Crystal & Symmetry & Case & Theory & Remark & Boron-11 hyperfine tensor eigenvalue closest to zero [MHz] & Boron-11 HFC principal value (second largest in magnitude) [MHz] & Boron-11 HFC principal value (largest in magnitude) [MHz] & Core-polarization contribution to the ¹¹B isotropic hyperfine coupling constant [MHz] \\
\hline
BN & F-43m & vacancy of N next to interstitial H, charge +1, spin 1/2, about C3v symmetry, nucleus: B with 3 N at 1.49 to 1.51 Å, 1.98 Å from the atom with the most spin, mean of 3 alike & HSE06 & in a test radical the isotropic part was over 25% off the all-electron value & 31.5 & 32.1 & 68.0 & -15.7 \\
Mg1 O1 & - & complex of substitutional Ti on the Mg site and substitutional B on the Mg site, charge +1, spin 1, about C1 symmetry, nucleus: B with 3 O at 1.39 to 1.40 Å and 3 Mg at 2.40 to 2.46 Å, part of the defect, 3.13 Å from the atom with the most spin & HSE06 & in a test radical the isotropic part was over 25% off the all-electron value & 6.19 & 6.80 & 9.06 & -0.49 \\